DFT results

PBEsol+SOC run on Hf2GaN (space group R-3m) finished: D(E) averaged from about 0.2 eV below to about 0.2 eV above EF = 0.359 states/eV per atom
rMS-RPBEl run on TiNi2Al5 (space group P2/m) finished: D(E) averaged from about 0.2 eV below to about 0.2 eV above EF = 0.574 states/eV per atom